Calculated properties

Task: estimate the MN15-L result for Sc3InN4 in Pmmm.
Answer: theoretical E_g^dir 1.305 eV

Q: What does DFT-PBEsol give for WMoTi4C4 in #6 (+1.5% (001) biaxial strain)?
A: The mean atomic volume is 12 A^3/atom.

Q: What does MACE-MPA-0 (machine-learned potential) give for Cu2HgSnS2TeSe in Cm?
A: The mean atomic volume is 25 A^3/atom.

Task: estimate the vdW-DF2 result for Hg3As2I2 in #12.
Answer: frequency of the lowest Γ-point optical mode (negative values denote imaginary frequencies) 20.20 cm^-1

Task: estimate the MACE-MPA-0 (machine-learned potential) result for In2Zn2MgSe6 in #1 (+2% (100) biaxial strain).
Answer: mean atomic volume 28 A^3/atom

Q: What does MS0 give for GaInCu2O4 in #10?
A: The CBM effective mass is 0.49 m0.

Task: estimate the DFT-r2SCAN result for CaRb2Cl2I2 in #139 (at p = 1.5 GPa).
Answer: frequency of the lowest Γ-point optical mode (negative values denote imaginary frequencies) 35.57 cm^-1, one-third of the trace of the high-frequency dielectric tensor 2.916, static refractive index n(0) averaged over directions 1.708 and optical anisotropy Δn (n_e − n_o) 0.042

Task: estimate the DFT-HSE06 result for Al4InP5 in #44 (+2.25% shear deformation between [100] and [001]).
Answer: theoretical E_g^dir 2.102 eV

Task: estimate the rSCAN result for MgZr2ScN in #123 (+1.6% (001) biaxial strain).
Answer: mean atomic volume 19 A^3/atom

Task: estimate the DFT-PBEsol result for Ag2SrP2 in #139.
Answer: mean atomic volume 19 A^3/atom

Task: estimate the DFT-HSE06 result for Ir2MoHf3 in #65 (remark: without LO-TO splitting).
Answer: maximum zone-center phonon frequency (no LO-TO splitting) 211 cm^-1

Task: estimate the DFT-r2SCAN result for SnCu2La2 in #65.
Answer: frequency of the lowest Γ-point optical mode (negative values denote imaginary frequencies) 66.01 cm^-1

Task: estimate the DFT-PBEsol result for PbGe2Te3 in #8.
Answer: mean Pb-site bond distance (CN = 6) 3.168 Å

Task: estimate the DFT-HSE06 result for InAuMg in #216.
Answer: mean atomic volume 23 A^3/atom

Q: What does DFT-r2SCAN give for PtRh2Sc3 in #123?
A: The ΔE_f is -1.2 eV/atom.

Q: What does DFT-PBEsol give for InSeS in #14 (remark: without LO-TO splitting)?
A: The maximum zone-center phonon frequency (no LO-TO splitting) is 331 cm^-1.

In the lab, unstrained Ni2GeO4 (spinel, Fd-3m) shows an ordered moment of 2.2 μB (for Ni, neutron diffraction).
Q: What does mTASK give for Ni2GeO4 in #227 (-2% (001) biaxial strain)?
A: The highest spin moment of any atom is 1.721 Bohr magnetons.

Q: What does DFT-r2SCAN give for LaNaGeO4 in #129?
A: The m_h* (harmonic average over directions) is 1.550 m0.

Task: estimate the DFT-HSE06 result for BaSrAgBi in F-43m (+3% biaxial strain in the (111) plane).
Answer: theoretical energy band gap 0.2 eV

Q: What does SevenNet-l3i5+D3(BJ) (machine-learned potential) give for Bi4Se4IBr2Cl in Cm?
A: The ΔE_f is -0.7 eV/atom.

Q: What does DFT-PBEsol give for GaB2As3 in #156?
A: The frequency of the lowest Γ-point optical mode (negative values denote imaginary frequencies) is 71.62 cm^-1.

Q: What does MS2 give for AlGaPSb in #115 (remark: doubtful: it includes the strain energy of another functional's geometry)?
A: The ΔE_f is -0.3 eV/atom.

Task: estimate the DFT-PBEsol result for NbHfC2 in #166 (+3% (11-20) biaxial strain).
Answer: mean atomic volume 12 A^3/atom

Q: What does PET-OMat-S (machine-learned potential) give for Mo6GeSi2 in #189?
A: The mean atomic volume is 15 A^3/atom.

Q: What does DFT-HSE06 give for Mg3CaO4 in Pmmm?
A: The theoretical E_g^dir is 5.712 eV.

Task: estimate the DFT-PBEsol result for Zn2STe in #122 (remark: without LO-TO splitting).
Answer: maximum zone-center phonon frequency (no LO-TO splitting) 302 cm^-1

Experimentally, GaAs0.5Sb0.5 (alloy, F-43m) has a band gap of 0.81 eV.
Task: estimate the DFT-HSE06 result for Ga2AsSb in #122.
Answer: theoretical energy band gap 0.9 eV

Task: estimate the DFT-HSE06 result for Cd4Hg2S4TeSe in P1 (+4.5% biaxial strain in the (001) plane).
Answer: theoretical energy band gap 0.9 eV

Task: estimate the r2SCAN+D3(BJ)-ATM result for Zn6ScMg2 in #191 (same cell size and shape as Mg2TiZn6).
Answer: electronic density of states near the Fermi level (within about 0.2 eV) 0.426 states/eV per atom

Task: estimate the DFT-HSE06 result for ZrSc3 in #221.
Answer: frequency of the lowest Γ-point optical mode (negative values denote imaginary frequencies) 113.3 cm^-1

Task: estimate the DD-RSH-CAM result for Al4SnSiSe2 in I-4.
Answer: theoretical E_g^dir 1.717 eV

Q: What does DFT-PBEsol give for AgNaS in #67?
A: The CBM effective mass is 0.37 m0.